DFT results

PET-OMat-S+D3(BJ) (machine-learned potential) run on InAl3AsSb3 in R3m finished: G_VRH = 25.44 GPa, VRH Young's modulus = 65.64 GPa, elastic tensor component C11 = 88.79 GPa, elastic tensor component C12 = 34.13 GPa, elastic tensor component C13 = 30.53 GPa, elastic tensor component C33 = 101.9 GPa
SevenNet-l3i5 (machine-learned potential) run on O4 Si1 Sn1 in P21 finished: G_VRH = 13.98 GPa, VRH Young's modulus = 25.63 GPa
DFT (LDA) run on Bi1 Sb1 Sn1 Te4 in R3m finished: G_VRH = 26.68 GPa, VRH Young's modulus = 65.96 GPa, elastic tensor component C11 = 85.00 GPa, elastic tensor component C12 = 20.79 GPa, elastic tensor component C13 = 29.00 GPa, elastic tensor component C33 = 53.18 GPa
PET-OMat-S (machine-learned potential) run on C2 Nb1 Ta1 in P-6m2 finished: G_VRH = 105.5 GPa, VRH Young's modulus = 280.2 GPa, elastic tensor component C11 = 440.6 GPa, elastic tensor component C12 = 179.6 GPa, elastic tensor component C13 = 151.6 GPa, elastic tensor component C33 = 618.9 GPa
MACE-MPA-0 (machine-learned potential) run on Cd1 Mg2 O4 Zn1 in Cm finished: G_VRH = 32.84 GPa, VRH Young's modulus = 88.99 GPa, Poisson's ratio from the Hill-averaged bulk and shear moduli = 0.355, vL (polycrystal) = 5.685 km s⁻¹, S-wave velocity of the polycrystalline material = 2.695 km s⁻¹, Debye temperature derived from elastic moduli = 380.7 K
GFN1-xTB (tight binding) run on Ti6CN5 in P2/m finished: G_VRH = 108.5 GPa, VRH Young's modulus = 283.0 GPa
PET-MAD-S 1.6 (machine-learned potential) run on Al3 As2 Ga1 Sb2 in Pmm2 finished: G_VRH = 33.30 GPa, VRH Young's modulus = 83.92 GPa, highest Gamma-point phonon wavenumber of the calculated cell = 352.8 1/cm, Poisson's ratio from the Hill-averaged bulk and shear moduli = 0.260, theoretical Vickers hardness (Hv, empirical model) = 5.028 GPa, vL (polycrystal) = 4.865 km s⁻¹
PET-MAD-S 1.6 (machine-learned potential) run on Be3La2As2P2 in Amm2 finished: G_VRH = 27.43 GPa, VRH Young's modulus = 72.64 GPa, highest Gamma-point phonon wavenumber of the calculated cell = 661.8 1/cm
MACE-MPA-0 (machine-learned potential) run on Al1 N6 Sc4 Y1 in Cm finished: G_VRH = 125.3 GPa, VRH Young's modulus = 301.5 GPa, highest Gamma-point phonon wavenumber of the calculated cell = 664.2 1/cm, ΔH_mix relative to YSc5N6 (C2/m) and YAl5N6 (C2/m) = 48.66 meV atom⁻¹, Poisson's ratio from the Hill-averaged bulk and shear moduli = 0.203, vL (polycrystal) = 8.644 km s⁻¹
MACE-MPA-0 (machine-learned potential) run on La1 Nb1 O8 Sc1 Ta1 in C2 finished: G_VRH = 32.21 GPa, VRH Young's modulus = 89.63 GPa, highest Gamma-point phonon wavenumber of the calculated cell = 769.7 1/cm, ΔH_mix relative to LaScNb2O8 (C2) and LaScTa2O8 (C2) = 1.216 meV atom⁻¹, Poisson's ratio from the Hill-averaged bulk and shear moduli = 0.391, vL (polycrystal) = 5.333 km s⁻¹
DFT-PBEsol run on Ag1 Li1 O6 Ta2 in R32 finished: G_VRH = 72.50 GPa, VRH Young's modulus = 189.8 GPa, highest Gamma-point phonon wavenumber of the calculated cell = 903.0 1/cm, Poisson's ratio from the Hill-averaged bulk and shear moduli = 0.309, vL (polycrystal) = 5.603 km s⁻¹, S-wave velocity of the polycrystalline material = 2.947 km s⁻¹
MACE-MPA-0 (machine-learned potential) run on S1 Sr4 Te3 in Pm-3m finished: G_VRH = 22.54 GPa, VRH Young's modulus = 56.23 GPa, highest Gamma-point phonon wavenumber of the calculated cell = 134.8 1/cm, ΔH_mix relative to SrTe (Fm-3m) and SrS (Fm-3m) = 65.63 meV atom⁻¹, Poisson's ratio from the Hill-averaged bulk and shear moduli = 0.248, vL (polycrystal) = 3.881 km s⁻¹